BaNiLiGa [R3m] by DFT (PBEsol) => compression modulus 41 GPa
CsMgAgS2 [Cmme], -3% biaxial strain in the (010) plane by PET-OMAD-S+D3(BJ) (machine-learned potential) (remark: without LO-TO splitting) => ω_max(Γ) 422 cm^-1
CdSnPAs [I2_12_12_1], +1% biaxial strain in the (100) plane by N12 (remark: without LO-TO splitting) => ω_max(Γ) 323 cm^-1
MgCdZr2Zn2 [Imma] by r2SCAN meta-GGA => ΔEf -0.1 eV/atom
chalcopyrite CuBSe2 [I-42d], -4.5% uniaxial strain along [001] by PET-OMAD-S+D3(BJ) (machine-learned potential) => mean atomic volume 16 Å^3/atom
B2 CoGa, at 6 GPa by SG4 => average DOS within approximately ±0.2 eV of the Fermi level 0.672 states/eV per atom, average band velocity magnitude at EF 2.717 10⁵ m/s
ordered Ga0.2Al0.8Sb [I-4m2] by WC => calculated smallest direct gap 0.891 eV; vs lab value: Ga0.2Al0.8Sb (alloy, F-43m): band gap = 1.49 eV (300 K, cast ingot, p-type 8.6e17 to 2.8e18 cm-3, optical)
LuSnSbO6 [P312] by SevenNet-0 (machine-learned potential) => mean atomic volume 13 Å^3/atom
CsVCl6 [R-3] by PET-OMAD-S (machine-learned potential) => C44 4.42 GPa, ν_VRH 0.277, speed of sound (longitudinal, polycrystalline) 2.391 km/s, transverse elastic wave velocity in the polycrystal 1.327 km/s, elastic Debye temperature θD 147.7 K
MgCd5Te6 [C222], +4.5% shear strain between [010] and [001] by DD-r2SCANH => calculated smallest direct gap 2.028 eV
Au3NbSe2STe [Cm] by r2SCAN meta-GGA => mean atomic volume 28 Å^3/atom
CaNi3ZnAl [P2/m], -1.5% uniaxial strain along [100] by DFT-LDA => average DOS within approximately ±0.2 eV of the Fermi level 0.543 states/eV per atom, strain energy 1.721 meV/atom, σ_uniaxial (tensile > 0) -2.679 GPa